Computed values

hexagonal PtNi6Ge in P-6m2; MS-PBEl; density of states within about 0.4 eV of the Fermi energy 1.012 states/eV per atom; degree of spin polarisation around E_F -45.70 %; highest spin magnetic moment among all atomic sites 0.576 Bohr magnetons
(010) orthorhombic MnCoGe surface, 7.4 Å thick; GGA-PBEsol; E_vac − E_F 4.7 eV
(001) orthorhombic SrPtH4 surface in Immm, 14.0 Å thick; WC; CBM depth below vacuum 4.2 eV
tetragonal FeIr3AgRh11 in P4/mmm; r2SCAN meta-GGA; unit-cell edge length a 3.826 Å; cell length c 15.25 Å
(11-20) trigonal BaCaZn2Sn2 surface in P-3m1, 7.0 Å thick; HSE06 hybrid DFT (remark: doubtful); CBM depth below vacuum 3.6 eV
ScHfN2 in R-3m, (11-20) surface, 6.3 Å film; HSE12s; calculated electronic band gap 0.0 eV
TiMoAlC in P63mc; r2SCAN+SOC (remark: doubtful: it includes the strain energy of another functional's geometry); ΔH_f -0.6 eV per atom
trigonal Hf4S4Se3Te in P3m1, As dopant on a S site (AsS) (site 1 of 4), 1-in-12 replacement; HSE06+D3(BJ); substitution energy E_sub 2.7 eV
(10-10) rhombohedral Ti3Mo3Al2 surface in R32, 8.1 Å thick; r2SCAN meta-GGA; nearest-neighbor distance averaged over all atoms 2.541 Å; extent of the slab's atomic coordinates along the surface normal 6.752 Å; shortest interatomic contact 2.432 Å
Zr2ZnAl, (100)-oriented slab, film thickness ca. 11 Å, Miller indices {110} in the underlying tetragonal lattice, In substitution at the outermost Al positions; HSE12s; calculated electronic band gap 0.0 eV
(100) orthorhombic Nb3B4 surface in Immm, 7.8 Å thick; HSE06 hybrid DFT; calculated electronic band gap 0.0 eV; vs lab value: bulk Nb3B4 (Immm): band gap = 0 eV (metallic, no gap)
orthorhombic MgCrGaS4 in Imma, As dopant on a S site (AsS) (next to 1 Cr, 2 Ga and 1 Mg), 1-in-16 replacement; HSE06 hybrid DFT (remark: doubtful); net spin magnetisation per cell 11 Bohr magnetons
monoclinic Sn3Si3N8 in Cc; GGA-PBEsol; average electron effective mass 0.32 mₑ
Ni5As2 in Ibam, (110) surface, 10.3 Å film; r2SCAN+rVV10; surface energy γ 1.5 J m⁻²
(001) orthorhombic LaNiSnSi surface in Cmcm, 4.3 Å thick; MACE-MPA-0 (machine-learned potential); surface energy γ 0.9 J m⁻²
SnSi2As4 in P-42m, neutral As vacancy, 28-atom cell, from the pure elements; GGA-PBEsol; E_f 1.2 eV
Hf3Zn3N in Fd-3m, Co substituting for Zn (12-fold site), 1 in 12; AM05 (remark: doubtful: it includes the strain energy of another functional's geometry); substitution energy E_sub -0.1 eV
tetragonal CoCu3Al in I4mm; DFT-LDA (remark: doubtful: it includes the strain energy of another functional's geometry); ΔH_f 0.0 eV per atom
(11-20) trigonal Ir3Si2 surface in P-3m1, 6.0 Å thick; HSE12; calculated electronic band gap 0.0 eV
(100) orthorhombic Sr2GdO4 surface in Pbam, 9.2 Å thick; r2SCAN meta-GGA; ionisation energy 5.2 eV
monoclinic tungsten diarsenide in C2/m, Te dopant on a W site (TeW), 1-in-12 replacement; r2SCAN meta-GGA; density of states within about 0.4 eV of the Fermi energy 0.373 states/eV per atom
(110) tetragonal V3Fe2 surface in P4/mmm, 8.1 Å thick; GGA-PBEsol; density of states within about 0.2 eV of the Fermi energy 1.061 states/eV per atom; degree of spin polarisation around E_F 0.18 %; highest spin magnetic moment among all atomic sites 0.380 Bohr magnetons
orthorhombic VW3C4 in Fmm2; GGA-PBEsol; calculated electronic band gap 0.0 eV
(001) tetragonal YRu4P2 surface in P42/mnm, 3.7 Å thick; HSE12s (remark: doubtful: it includes the strain energy of another functional's geometry); surface energy γ 2.3 J m⁻²